When a (110)-oriented monoclinic Cu2 In2 S1 Se3 surface [C2] (terminated by Cu over Se, from the bulk band edges) is calculated with HSE06 hybrid DFT, the ionization potential is 5.58 eV. When a neutral Si vacancy in orthorhombic Gd1 Re4 Si2 [Pnnm] (Si-rich) is calculated with r2SCAN meta-GGA, the defect formation enthalpy ΔH_f is 3.99 eV. We ran r2SCAN with HSE06 band edges on a Cd antisite on the Se site in orthorhombic Be2 Cd1 Se3 [Fdd2] (site 16b at 0.03 0.42 0.62) and found that its unpaired-spin count for q = +2 is 0.00, its unpaired-spin count for q = +1 is 1, its unpaired-spin count for q = 0 is 0.00, its unpaired-spin count for q = -1 is 1 and its unpaired-spin count for q = -2 is 0.00. We ran r2SCAN with HSE06 band edges on an Ag vacancy in tetragonal Ag1 O4 V1 Zn1 [I-4] (remark: further charges may be stable) and found that its zero-phonon transition energy for electron capture by the q = 0 defect is 2.53 eV, its reorganization energy for electron capture by the q = 0 defect is 0.92 eV, its mean phonon energy of the q → q − 1 electron-capture transition with q = 0 is 50 meV, its classical barrier for electron capture by multiphonon emission at a center of charge 0 is 0.70 eV, its E_em (radiative e⁻ capture, initial charge 0) is 1.61 eV and its photoluminescence linewidth at 300 K for recombination of a conduction-band electron with the defect in charge state 0 is 0.58 eV.